{"formula": "4H-SiC", "sg": "P6_3mc, no. 186", "case": "B_{C}-F_{C} complex, ground-state configuration in each charge state", "xc": "DFT-HSE06", "remark": "not checked against measurements", "ΔEf (q = +2, EF = E_VBM) at a hydrostatic volume change ΔV/V0 = -1.5% [meV]": 200, "ΔEf (q = +2, EF = E_VBM) at a hydrostatic volume change ΔV/V0 = +1.5% [meV]": -202, "formation energy at -2% (001) biaxial strain relative to the unstrained crystal, charge state +2, Fermi level at the valence band maximum [meV]": 690, "formation energy at +2% (001) biaxial strain relative to the unstrained crystal, charge state +2, Fermi level at the valence band maximum [meV]": -416, "formation energy at -1% strain under [100] uniaxial stress relative to the unstrained crystal, charge state +2, energetically most favourable orientation, Fermi level at the valence band maximum [meV]": 231, "formation energy at +1% strain under [100] uniaxial stress relative to the unstrained crystal, charge state +2, energetically most favourable orientation, Fermi level at the valence band maximum [meV]": -52}
{"formula": "HfO2", "sg": "Pca21", "case": "vacancy of Hf next to interstitial H, in its lowest form at each charge", "xc": "DFT-HSE06", "remark": "not checked against measurements", "ΔEf (q = -3, EF = E_VBM) at a hydrostatic volume change ΔV/V0 = -1.5% [meV]": 149, "ΔEf (q = -3, EF = E_VBM) at a hydrostatic volume change ΔV/V0 = +1.5% [meV]": -154, "formation energy at -2% (001) biaxial strain relative to the unstrained crystal, charge state -3, Fermi level at the valence band maximum [meV]": 13, "formation energy at +2% (001) biaxial strain relative to the unstrained crystal, charge state -3, Fermi level at the valence band maximum [meV]": -213, "formation energy change ΔE_form at the VBM for defect charge -3 (uniaxial stress ∥ [100], -1% strain) [meV]": -20, "formation energy change ΔE_form at the VBM for defect charge -3 (uniaxial stress ∥ [100], +1% strain) [meV]": 11}